When WTa [Cmme, no. 67] is calculated with DFT (r2SCAN), the density is 17.92 g cm⁻³, the average nearest-neighbor distance is 2.740 Å, the cell parameter a is 3.227 Å, the unit cell dimension b is 4.624 Å, the c-axis length is 9.064 Å and the ⟨d⟩ from the Ta site to its 8 NNs is 2.822 Å.

In the lab, FeAs (Pnma) shows a density of 7.83 g/cm³ (298 K). We ran DFT (PBEsol) on FeAs (iron arsenide) [P6<sub>3</sub>/mmc, no. 194] (remark: not the ground state) and found that its density is 8.043 g cm⁻³, its average nearest-neighbor distance is 2.399 Å, its cell parameter a is 3.587 Å, its c-axis length is 4.846 Å and its ⟨d⟩ from the Fe site to its 8 NNs is 2.405 Å.

When Pb<sub>2</sub>SnSTe<sub>2</sub> [I4/mmm, no. 139] is calculated with DFT (r2SCAN), the density is 7.141 g cm⁻³, the average nearest-neighbor distance is 3.037 Å, the cell parameter a is 4.497 Å, the c-axis length is 18.87 Å and the ⟨d⟩ from the Sn site to its 6 NNs is 3.169 Å.

When ordered Mg<sub>0.4</sub>Hg<sub>0.6</sub>S<sub>0.4</sub>Te<sub>0.6</sub> [R3m, no. 160] is calculated with DFT (r2SCAN), the density is 5.956 g cm⁻³, the average nearest-neighbor distance is 2.658 Å, the cell parameter a is 4.419 Å, the c-axis length is 54.28 Å and the ⟨d⟩ from the Hg site to its 4 NNs is 2.724 Å.

We ran DFT (r2SCAN) on IrCuS<sub>4</sub> [P2/m, no. 10] and found that its density is 5.976 g cm⁻³, its average nearest-neighbor distance is 2.233 Å, its cell parameter a is 4.605 Å, its unit cell dimension b is 3.476 Å, its c-axis length is 6.671 Å and its cell angle beta (conventional cell) is 92.31 deg.

We ran DFT (r2SCAN) on Sn<sub>3</sub>CdS<sub>2</sub>Se<sub>2</sub> [R-3m, no. 166] and found that its density is 5.773 g cm⁻³, its average nearest-neighbor distance is 2.896 Å, its cell parameter a is 4.133 Å, its c-axis length is 40.29 Å and its ⟨d⟩ from the Sn site to its 6 NNs is 2.960 Å.

We ran DFT (PBEsol) on LaAsSb [P4/nmm, no. 129] and found that its density is 7.074 g cm⁻³, its average nearest-neighbor distance is 3.013 Å, its cell parameter a is 4.339 Å, its c-axis length is 8.369 Å and its ⟨d⟩ from the La site to its 9 NNs is 3.212 Å.

We ran DFT (r2SCAN) on Ca<sub>4</sub>Ga<sub>6</sub>O<sub>12</sub>S [I-43m, no. 217] and found that its density is 3.359 g cm⁻³, its average nearest-neighbor distance is 1.955 Å, its cell parameter a is 9.258 Å and its ⟨d⟩ from the Ca site to its 3 NNs is 2.256 Å.

When WCo<sub>3</sub> [Pm-3n, no. 223] (AFM, alternating (111) planes) is calculated with DFT (PBEsol), the density is 13.14 g cm⁻³ and the average nearest-neighbor distance is 2.362 Å.

When MoCu<sub>8</sub> [I4/mmm, no. 139] is calculated with DFT (r2SCAN), the density is 9.187 g cm⁻³, the average nearest-neighbor distance is 2.475 Å, the cell parameter a is 9.174 Å, the c-axis length is 2.596 Å and the ⟨d⟩ from the Cu site to its 12 NNs is 2.611 Å.

We ran DFT (PBEsol) on CrTa<sub>2</sub>CN<sub>2</sub> [I4/mmm, no. 139] and found that its density is 12.32 g cm⁻³, its average nearest-neighbor distance is 2.076 Å, its cell parameter a is 3.029 Å, its c-axis length is 13.34 Å and its ⟨d⟩ from the Ta site to its 6 NNs is 2.177 Å.

When NbPtCu<sub>4</sub> [F-43m, no. 216] (+3.6% biaxial strain parallel to (001)) is calculated with DFT (r2SCAN), the density is 11.20 g cm⁻³, the average nearest-neighbor distance is 2.513 Å, the minimum first-shell coordination distance d<sub>min</sub> of Pt is 2.748 Å, the longest Pt–neighbour distance in the first coordination sphere is 2.969 Å and the out-of-plane strain normal to (001) is -2.988 %.

When ordered Mg<sub>0.2</sub>Hg<sub>0.4</sub>Zn<sub>0.4</sub>S [C222<sub>1</sub>, no. 20] is calculated with hybrid DFT (HSE06), the density is 5.223 g cm⁻³, the average nearest-neighbor distance is 2.427 Å, the cell parameter a is 5.657 Å, the unit cell dimension b is 28.49 Å, the c-axis length is 5.654 Å and the ⟨d⟩ from the S site to its 4 NNs is 2.458 Å.

We ran DFT (r2SCAN) on HfSnPt<sub>2</sub>S<sub>8</sub> [C2/m, no. 12] and found that its density is 6.010 g cm⁻³, its average nearest-neighbor distance is 2.431 Å, its cell parameter a is 12.09 Å, its unit cell dimension b is 7.171 Å, its c-axis length is 7.324 Å and its cell angle beta (conventional cell) is 124.8 deg.

We ran DFT (r2SCAN) on TaNb<sub>2</sub>MoC<sub>4</sub> [P-1, no. 2] (P-1 ordering) and found that its density is 9.612 g cm⁻³, its average nearest-neighbor distance is 2.179 Å, its cell parameter a is 5.444 Å, its unit cell dimension b is 6.282 Å and its c-axis length is 6.299 Å.

When Zr<sub>4</sub>Co<sub>4</sub>AlSn [C2/m, no. 12] is calculated with DFT (r2SCAN), the density is 7.542 g cm⁻³, the average nearest-neighbor distance is 2.515 Å, the cell parameter a is 8.586 Å, the unit cell dimension b is 5.259 Å, the c-axis length is 8.250 Å and the cell angle beta (conventional cell) is 118.1 deg.

When CrFe<sub>3</sub>PtNi [Pm, no. 6] is calculated with DFT (PBEsol) (remark: doubtful), the density is 11.15 g cm⁻³, the average nearest-neighbor distance is 2.408 Å, the cell parameter a is 4.192 Å, the unit cell dimension b is 2.746 Å, the c-axis length is 6.198 Å and the cell angle beta (conventional cell) is 99.08 deg.

We ran DFT (PBEsol) on Nb<sub>2</sub>MnSe<sub>4</sub> [C2/m, no. 12] (AFM, alternating (001) planes) and found that its density is 6.932 g cm⁻³ and its average nearest-neighbor distance is 2.555 Å.

We ran DFT (PBEsol) on CuMnCl<sub>3</sub>I [P1, no. 1] and found that its density is 3.316 g cm⁻³, its average nearest-neighbor distance is 2.281 Å, its cell parameter a is 6.014 Å, its unit cell dimension b is 6.042 Å, its c-axis length is 6.301 Å and its ⟨d⟩ from the Mn site to its 3 NNs is 2.226 Å.

We ran DFT (PBEsol) on HfMnAg [I4mm] and found that its density is 11.31 g cm⁻³, its average nearest-neighbor distance is 2.748 Å, its cell parameter a is 3.312 Å, its c-axis length is 9.134 Å and its ⟨d⟩ from the Mn site to its 12 NNs is 2.908 Å.

We ran DFT (r2SCAN) on CaIn<sub>2</sub>SnO<sub>6</sub> [R-3, no. 148] and found that its density is 5.571 g cm⁻³, its average nearest-neighbor distance is 2.129 Å, its cell parameter a is 5.525 Å, its c-axis length is 16.39 Å and its ⟨d⟩ from the Ca site to its 6 NNs is 2.389 Å.

When vacancy-ordered double perovskite cesium tellurium bromide [Fm-3m, no. 225] (uniaxial strain ε = +0.75% along [001]) is calculated with hybrid DFT (HSE06), the density is 4.103 g cm⁻³, the average nearest-neighbor distance is 2.982 Å, the minimum first-shell coordination distance d<sub>min</sub> of Br is 2.703 Å and the longest Br–neighbour distance in the first coordination sphere is 2.706 Å.

When Cr<sub>3</sub>PtN [P-4m2, no. 115] is calculated with DFT (PBEsol), the density is 10.96 g cm⁻³, the average nearest-neighbor distance is 2.049 Å, the cell parameter a is 3.795 Å, the c-axis length is 3.839 Å and the ⟨d⟩ from the Cr site to its 2 NNs is 1.907 Å.

When RbRhS<sub>2</sub> [R-3m, no. 166] is calculated with DFT (PBEsol), the density is 5.140 g cm⁻³, the average nearest-neighbor distance is 2.592 Å, the cell parameter a is 3.697 Å, the c-axis length is 20.67 Å and the ⟨d⟩ from the Rb site to its 6 NNs is 3.182 Å.